[r²SCAN+rVV10] Hg₃Te₂I₂ (C2/c): electron effective mass along a direction 2° from [101] = 0.14 m_0, m_e* along b = 0.57 m_0, electron effective mass along a direction 3° from [101̄] = 0.78 m_0
[r²SCAN+rVV10] BaGd₂S₄ (Pnma): cell volume per atom = 26.0 Å³/atom
[DFT (r2SCAN)] IrB (P63/mmc): worst-axis ρ_0λ = 26.1 ×10⁻¹⁶ Ω m²
[r²SCAN with spin–orbit coupling] K2AgIrBr6 (R-3): magnitude of the valence-band spin splitting = 0.00 meV, valence-band spin-splitting strength α_v = 0.00 eV Å, energy separation of the spin-split conduction bands = 0.00 meV, spin-splitting parameter α of the conduction band = 0.00 eV Å
[DFT (r2SCAN)] FrLiCO₃ (P2₁/c): cell volume per atom = 16.1 Å³/atom
[r²SCAN+U+rVV10] CrOF (Pmmn): mean Bader atomic volume of chromium = 7.8 Å^3, mean Bader atomic volume of oxygen = 11.4 Å^3, mean Bader atomic volume of fluorine = 13.0 Å^3
[DFT (r2SCAN)] Pu₄C₂Cl₅ (Immm): plasma frequency ω_p = 0.77 eV, Fermi velocity v_F (rms) = 1.00 ×10⁵ m/s, ρλ = 130 ×10⁻¹⁶ Ω m², minimum unscreened plasma frequency = 0.18 eV, maximum plasma frequency = 1.17 eV, ρ_0λ along the best axis = 57.3 ×10⁻¹⁶ Ω m²
[r²SCAN+rVV10] C₁₄H₁₂ClNO₂ (P1̄): modulus of the chlorine nuclear quadrupole coupling e²Qq/h = 68.1 MHz, frequency of the uppermost Cl NQR line = 34.1 MHz
[DFT (r2SCAN)] Sr2LaCu3O7 (Pmmm): Sr 4d contribution to N(E_F) in states per eV per Sr atom = 0.012, La 5d contribution to N(E_F) in states per eV per La atom = 0.010, La 4f contribution to N(E_F) in states per eV per La atom = 0.012, Cu 3d contribution to N(E_F) in states per eV per Cu atom = 0.34, O 2p contribution to N(E_F) in states per eV per O atom = 0.17
[DFT (r2SCAN)] CaCu₃Al₂ (Cmmm): Ca 3d contribution to N(E_F) in states per eV per Ca atom = 0.46, Cu 3d contribution to N(E_F) in states per eV per Cu atom = 0.10, Al 3p contribution to N(E_F) in states per eV per Al atom = 0.46
[r²SCAN shifted to the HSE06 gap] Gd₃Al₄AmO₁₂ (Pm): zero-frequency electronic refractive index = 1.93, electronic dielectric constant = 3.71, RI at 589 nm = 1.95, optical birefringence (λ → ∞) = 0.028, 589 nm birefringence = 0.035, Abbe number = 50
[DFT (r2SCAN)] LiPaCS (R3̄m): basal-plane hole effective mass = 0.82 m_0
[DFT (r2SCAN)] CsGaCr₂O₈ (C2/m): cell volume per atom = 16.6 Å³/atom
[DFT (r2SCAN)] TaWAl₂ (Pm): elastic constant C46 = -32.0 GPa
[DFT (r2SCAN)] Mn₂Pd₅Pt (Pbam): density of states at the Fermi level with spin-orbit coupling = 0.85 per eV per atom
[r²SCAN+rVV10] Ag₂HgGeSe₂S₂ (C2): ⟨q_Bader⟩(Ag) = 0.39 e, ⟨q_Bader⟩(Hg) = 0.51 e, ⟨q_Bader⟩(Ge) = 1.22 e, ⟨q_Bader⟩(Se) = -0.51 e, ⟨q_Bader⟩(S) = -0.74 e